Simulation summary

| Formula | Space group | Functional | Result |
|---|---|---|---|
| Ca2Pd5Cu2Ag | P4/mbm | DFT (r2SCAN) | plasma frequency 3.44 eV; rms band velocity at the Fermi level 5.53 ×10⁵ m/s; bulk resistivity × electron mean free path 25.3 ×10⁻¹⁶ Ω m²; minimum plasma frequency 2.90 eV; maximum Drude plasma frequency 4.31 eV; resistivity–mean free path product along the best axis 17.9 ×10⁻¹⁶ Ω m² |
| CsRb2UF6 | R3 | hybrid DFT (HSE06) | magnitude of the largest U magnetic moment within atomic spheres 2.47 Bohr magnetons |
| Zn2EuSb2 | P-3m1 | r2SCAN+rVV10 | magnitude of the Eu spin magnetic moment with spin-orbit coupling 6.83 Bohr magnetons; net spin magnetisation including spin-orbit coupling 6.94 μB per formula unit |
| Au6Cu5Fe | Immm | DFT (r2SCAN) | density of electronic states at εF 0.32 per eV per atom |
| Lu6BaGe7O24 | P21/m | r2SCAN + SOC | r2SCAN-calculated gap including spin-orbit effects 4.23 eV |
| OsCoBaO6 | P312 | r2SCAN+U shifted to the HSE06 gap | calculated absorption onset energy minus bandgap 0.15 eV; absorption threshold for vertical transitions at α = 10 μm⁻¹ 2.78 eV; coefficient of direct absorption for 589 nm light 2.9 per μm; ideal solar cell efficiency η (thickness L = 0.5 μm, direct absorption) 19.6 % |
| Pt9RhMg2 | P4/mmm | DFT (r2SCAN) | average Bader charge of Mg 1.66 e; average Bader charge of Rh 0.33 e; average Bader charge of Pt -0.41 e |
| ZrMnRbS3 | Cmcm | DFT (r2SCAN) | partial DOS of Mn 3d states at EF per eV and Mn atom 0.29; partial DOS of Zr 4d states at EF per eV and Zr atom 0.77; partial DOS of S 3p states at EF per eV and S atom 0.049 |
| ZnTiLa2As2O2 | P-4m2 | DFT (r2SCAN) | partial DOS of La 5d states at EF per eV and La atom 0.24; partial DOS of La 4f states at EF per eV and La atom 0.070; partial DOS of Ti 3d states at EF per eV and Ti atom 2.24; partial DOS of Zn 3d states at EF per eV and Zn atom 0.020; partial DOS of As 4s states at EF per eV and As atom 0.003; partial DOS of As 4p states at EF per eV and As atom 0.25 |
| YPd3In2 | P-3m1 | DFT (r2SCAN) | small-sphere absorption in water over the 400–700 nm range 26 μm²/μm³; small-sphere absorption in water over the 700–1350 nm range 4.9 μm²/μm³ |
| BeCs2O2 | P21/c | DFT (r2SCAN) | atomic volume 22.2 Å³ per atom |
| NbCrRa2O6 | Fm-3m | r2SCAN+U | Vzz at the Nb nucleus -0.038 ×10²¹ V/m²; Nb-site field-gradient asymmetry parameter 0.00; magnitude of CQ(Nb) 0.297 MHz; highest zero-field quadrupole resonance frequency of the Nb nuclei 0.050 MHz; Vzz at the O nucleus 4.93 ×10²¹ V/m²; O-site field-gradient asymmetry parameter 0.01 |
| ZnBiBa2O5 | Cmc21 | DFT (r2SCAN) | Ba 5p orbital occupancy per atom 5.9; DOS-weighted average of E − EF over occupied Ba 5p states -11.83 eV; Bi 6s orbital occupancy per atom 1.5; DOS-weighted average of E − EF over occupied Bi 6s states -9.49 eV; Bi 6p orbital occupancy per atom 1.3; DOS-weighted average of E − EF over occupied Bi 6p states -4.72 eV |
| PtHF6 | C2/m | hybrid DFT (HSE06) | calculated minimum direct band gap 2.09 eV |
| Ir5RuZr6 | P2/m | DFT (r2SCAN) | L* 78; CIELAB a* 1; b* coordinate in CIELAB colour space 8; CIELAB chroma C* 8 |
| GdKCs2I6 | Fm-3m | r2SCAN+rVV10 shifted to the HSE06 gap | absorption threshold for vertical transitions at α = 10 μm⁻¹ 5.15 eV; coefficient of direct absorption for 589 nm light 0.00 per μm; ideal solar cell efficiency η (thickness L = 0.5 μm, direct absorption) 0.0 % |
| CeHf3O8 | P1 | hybrid DFT (HSE06) | calculated minimum direct band gap 3.73 eV; calculated fundamental gap including spin–orbit effects 3.54 eV; calculated direct band gap with SOC 3.59 eV |
| Sn4Am3BiO14 | R-3m | DFT (r2SCAN) | me* 6.80 m_0 |
| PtNiS4 | C2/m | r2SCAN+rVV10 | small-sphere absorption in water over the 400–700 nm range 13 μm²/μm³; small-sphere absorption in water over the 700–1350 nm range 4.1 μm²/μm³ |
| MgLiCsPo2 | I-4m2 | r2SCAN+rVV10 | atomic volume 35.2 Å³ per atom |
| CuMoTi4 | P4/mmm | DFT (r2SCAN) | Vzz at the Mo nucleus 3.81 ×10²¹ V/m²; Mo-site field-gradient asymmetry parameter 0.00; magnitude of CQ(Mo) 2.03 MHz; highest zero-field quadrupole resonance frequency of the Mo nuclei 0.608 MHz; Vzz at the Cu nucleus -2.59 ×10²¹ V/m²; Cu-site field-gradient asymmetry parameter 0.00 |
| Bi3Nd5 | P63/mcm | r2SCAN+rVV10 | C11 111 GPa; C12 51.0 GPa; C13 31.4 GPa; C33 103 GPa; C44 31.5 GPa |
| ZnLaRbS3 | Cmcm | r2SCAN + SOC | valence-band spin-splitting energy 0.00 meV; VB spin-splitting coefficient α 0.00 eV Å; CB spin splitting 0.00 meV; k-linear conduction-band spin-splitting coefficient 0.00 eV Å |
| C15H17BrO3S | P-1 | r2SCAN+rVV10 shifted to the HSE06 gap | refractive index at 589 nm for light polarized at 32° to b 1.60; refractive index for 589 nm light polarised at an angle of 48° to the a-axis 1.81; n(589 nm) at 32° from c 1.95 |